Computed values

B1 magnesia, nickel-on-magnesium substitution, charge -1, spin 1/2, about D2h symmetry
functional: PBEsol on HSE06 geometries
remark: not a gapped ground state in this method
spin population summed over all Mg atoms: -0.02 electrons
spin population summed over all Ni atoms: 0.92 electrons
spin population summed over all O atoms: 0.10 electrons